Calculated properties

amorphous In-Ga-Zn oxide (In:Ga:Zn = 2:1:3), nearest metal to an H on metal at an O vacancy holding one H (charge +1)
functional: LAK ΔSCF on r2SCAN geometries
remark: not checked against measurements; a learned potential made the glass; without the cell's charged background, about 0.2 eV higher per unit of positive charge; some sites include a lasting rearrangement of the glass
Zn 2p CLS (min. of 10 Zn sites, site BE minus average Zn BE in the defect-free film): -0.28 eV
highest Zn 2p core-level shift among 10 Zn sites, relative to the mean Zn 2p binding energy of the defect-free film: 0.60 eV

a-In–Ga–Zn–O with cation ratio In:Ga:Zn = 1:4:1, Zn atom (neighbours O at 1.84, 1.85 and 1.98 Å; nearest metal In at 3.07 Å; 3.83 Å from the defect) at an O vacancy (charge +2; the missing O was bonded to 1 In and 2 Ga; nearest metals Ga at 2.1 Å, In at 2.1 Å, Ga at 2.6 Å, Ga at 3.0 Å and In at 3.5 Å)
functional: LAK ΔSCF on r2SCAN geometries
remark: not checked against measurements; a learned potential made the glass; without the cell's charged background, about 0.2 eV higher per unit of positive charge
Zn 2p core-level shift (CLS) from the mean Zn binding energy in the pristine film: 0.68 eV